First-principles data

1. orthorhombic OsTe2 (space group #58), T = 600 K: r2SCAN third-order anharmonic force in classically sampled thermal configurations as a percent of the harmonic force 16, four-phonon scattering as a percentage of all scattering of heat-carrying phonons 10, 100 × κ_C/(κ_P + κ_C) 0.00
2. Rb3UF7 (space group Cm): r2SCAN+U phonon free energy at 50 K 33 meV atom⁻¹, phonon free energy at 100 K 28 meV atom⁻¹, phonon free energy at 200 K 7 meV atom⁻¹, phonon free energy at 298 K -25 meV atom⁻¹, phonon free energy at 600 K -164 meV atom⁻¹, phonon free energy at 1000 K -407 meV atom⁻¹
3. Sr2SnSeS3 (space group Ama2), electrons: r2SCAN with spin–orbit coupling 600 K Seebeck coefficient when doped to 1e+18 carriers per cubic centimeter -556 μV/K, 600 K Seebeck coefficient when doped to 1e+19 carriers per cubic centimeter -362 μV/K, 600 K Seebeck coefficient when doped to 1e+20 carriers per cubic centimeter -193 μV/K, 600 K Seebeck coefficient when doped to 1e+21 carriers per cubic centimeter -84 μV/K
4. rhombohedral Y3In3ZrSe8 (space group #166), hole-type charge carriers: HSE06 with spin–orbit coupling 600 K Seebeck coefficient when doped to 1e+18 carriers per cubic centimeter 374 μV/K, 600 K Seebeck coefficient when doped to 1e+19 carriers per cubic centimeter 218 μV/K, 600 K Seebeck coefficient when doped to 1e+20 carriers per cubic centimeter 75 μV/K
5. monoclinic Ag2P3 (space group #12): r2SCAN minimum P–P interatomic distance 2.18 Å, distance between the nearest silver and phosphorus atoms 2.39 Å
6. double perovskite Gd2ZnTiO6: r2SCAN rms vibrational amplitude of gadolinium along a single axis at T = 0 K 0.032 Å, rms vibrational amplitude of zinc along a single axis at T = 0 K 0.041 Å, rms vibrational amplitude of titanium along a single axis at T = 0 K 0.038 Å, rms vibrational amplitude of oxygen along a single axis at T = 0 K 0.056 Å
7. tetragonal Sr2FeO4 (space group #139): r2SCAN+U (remark: has imaginary modes; may be too low, without LO-TO splitting) upper limit of the phonon spectrum 607 cm⁻¹
8. monoclinic Cu3In2(PO4)4 (space group #14): r2SCAN mean on-site force constant Φ_ii of Cu 203 N/m, mean on-site force constant Φ_ii of In 264 N/m, mean on-site force constant Φ_ii of P 978 N/m, mean on-site force constant Φ_ii of O 344 N/m
9. LaNb7O12 (space group P21/c): r2SCAN with spin–orbit coupling (remark: The undoped crystal's own electrons and holes change the coefficient by 10 μV/K or more up to 10¹⁹ per cm³ at 600 K and up to 10²⁰ at 900 K, and the second set's often at heavier doping and lower temperature too. Those values hang on the gap, and on giving electrons and holes the same relaxation time. r2SCAN usually makes a gap too narrow. In the DFT code and without spin-orbit coupling, HSE06 gives these bands a gap of 1.21 eV) σ_3/τ (undoped, 300 K) 1.3e-05 ×10¹⁸ per Ω m s, σ_3/τ (undoped, 600 K) 0.0088 ×10¹⁸ per Ω m s, σ_3/τ (undoped, 900 K) 0.077 ×10¹⁸ per Ω m s
10. cubic TaNiGa (space group #216): r2SCAN specific isochoric heat capacity c_v at T = 298 K 0.223 J/g·K
11. rhombohedral CsK(ClO4)2 (space group #166): r2SCAN centroid of the Cs-projected phonon DOS 53 cm⁻¹, centroid of the K-projected phonon DOS 116 cm⁻¹, centroid of the Cl-projected phonon DOS 646 cm⁻¹, centroid of the O-projected phonon DOS 473 cm⁻¹
12. perovskite GdCrO3, T = 300 K: r2SCAN+U lattice contribution to the thermal conductivity parallel to a 9.2 W m-1 K-1, κ_L along b 9.6 W m-1 K-1, κ_L,c 9.6 W m-1 K-1